formula; symmetry; case; theory; remark; result
HfWO5; Pm, no. 6; N on the O site (site 3 of 5), +2% biaxial strain in the (100) plane (indexed on the ordered cell), 5% N doping; DFT-PBE; doubtful; electronic density of states near the Fermi level (within about 0.4 eV) 0.212 states/eV per atom
In2GaP3; I-4m2, no. 119; (100) face, thickness t = 8.1 Å; RPBE; -; IP 5.14 eV
MnAlGe; -; (100)-oriented film, thickness of about 8 Å, with substitution of the outermost Mn by Fe; DFT-r2SCAN; -; "electronic density of states near the Fermi level (within about 0.2 eV) 0.457 states/eV per atom; spin polarization P close to the Fermi level -32.99 %; maximum site-projected spin moment 2.723 μ_B"
Lu2AlGaO6; Cm, no. 8; -; DFT-PBE; -; atomic volume 12.1 Å³/atom
SrCu2S2; I4/mmm, no. 139; (101) face, thickness t = 10.7 Å; DFT (LDA); -; E_vac − E_CBM 4.09 eV
ZrTaSi2; R-3m, no. 166; Hf on the Zr site, site fraction 1/7; DFT-r2SCAN; -; "unit-cell parameter a 3.716 angstrom; c-axis lattice parameter 18.22 angstrom; average distance from the impurity site to the 6 nearest atoms 2.663 angstrom; atomic volume change ΔΩ/Ω0 -0.226 %"
Sr2Ca2Bi2O; Imm2, no. 44; -; DFT-HSE06; -; computed band gap Eg 1.38 eV
Ag2InAlSe4; I-4; (100) surface, 12.0 Å film; DFT-PBEsol; -; "mean distance to the closest neighbouring atom 2.446 angstrom; z_max − z_min of the slab's atomic positions 12.42 angstrom; shortest interatomic distance 2.273 angstrom"